Calculated properties

1. interfacial In dangling bond backed by two As and one O, with F added, in Al2O3 on In-terminated InAs(001), site in InAs, distance to interface 2 = 0.5 Å, lower (001) face terminated by cations, next to Al2O3: r2SCAN (remark: one site in one model; shallow levels aren't counted; a lower structure may be missing; the passivant also bonds to other atoms; includes a wider rearrangement of the stack) thermodynamically stable charge state for all Fermi levels in the InAs gap 0.00 e